free-standing (111) slab of polar orthorhombic (Pca21) Hf0.5Zr0.5O2 with 5 cation layers, polar axis c, Hf and Zr in alternate planes, in-plane lattice relaxed, with areas as cut, with 1 × (OH⁻ added on the positive face and H⁺ added on the negative face) per 45 Å² cell by r²SCAN on r²SCAN+rVV10 geometries (remark: not checked against measurements) => surface energy (mean of both faces, relative to the crystal and free H2O at 0 K) 1.0 J/m², energy relative to the bulk monoclinic (P21/c) phase and free H2O at 0 K 326.5 meV per cation, energy of the crystal that it was cut from relative to the bulk monoclinic (P21/c) phase 54.6 meV per cation, energy change from the bare film (per pair of charges put on the faces, taking up H2O, negative if favorable) -2.455 eV
a free-standing (011) film of 12 cation layers cut from polar orthorhombic (Pca21) ZrO2, polar axis c, 1×2 cell, with 1 × (O²⁻ added on the positive face and O²⁻ taken off on the negative face) per 76 Å² cell by r²SCAN+rVV10 (remark: not checked against measurements) => surface energy (mean of both faces) 1.8 J/m², energy relative to the bulk monoclinic (P21/c) phase 387.2 meV per cation, energy of the crystal that it was cut from relative to the bulk monoclinic (P21/c) phase 34.8 meV per cation, vacuum level at the polarization's positive face minus that at its negative face -0.09 eV
a free-standing (001) film of 6 cation layers cut from non-polar orthorhombic (Pbcn) HfO2, indexed on a 4.9 × 5.7 × 5.2 Å cell, with 2 H2O taken up on each face per 28 Å² cell by r²SCAN+rVV10 (remark: this method missed its lab check) => surface energy (mean of both faces, relative to the crystal and free H2O at 0 K) -0.2 J/m², energy change from the bare film (per H2O taken up, negative if favorable) -1.949 eV